* WPtNi2 in I-4m2, neutral Ni on the Pt site (NiPt), 36-atom cell, from the pure elements: GGA-PBEsol formation energy 0.57 eV
* AgTlI2 in I4/mcm, neutral I self-interstitial (I_i), 32-atom cell, from the pure elements: r²SCAN formation energy 1.32 eV
* InGa5AlAs7 in R3m, neutral As-site vacancy (VAs) (site 4 of 7), 42-atom cell, from the pure elements: GGA-PBEsol (remark: doubtful: the cells may differ in a second way, such as a distortion that only some of them made, so their differences needn't come from the stated change) formation energy 2.95 eV
* MnCl2Br2 in P-1, neutral H interstitial, 30-atom cell, from the pure elements: GAM (remark: doubtful: it includes the strain energy of another functional's geometry) formation energy -0.75 eV
* V2CdBr6, neutral Br-site vacancy (v_Br) (next to 1 Cd and 2 V) in a sheet, 27-atom cell, from the pure elements: r2SCAN+rVV10 (remark: not the ground state) formation energy 4.01 eV
* Ta2W2MoSi10 in Fmm2, neutral Si-site vacancy (VSi) (next to 3 Mo, 5 Si, 1 Ta and 1 W), 45-atom cell, from the pure elements: GGA-PBEsol formation energy 3.05 eV
* Ba3Fe2PbO9 in P-3m1, neutral Pb-on-Fe antisite, 30-atom cell, from the pure elements: GGA-PBEsol formation energy 1.78 eV
* Ga3Al3PAs5 in Pm, neutral Ga vacancy (next to 3 As and 1 P), 24-atom cell, from the pure elements: r²SCAN (remark: doubtful) formation energy 3.95 eV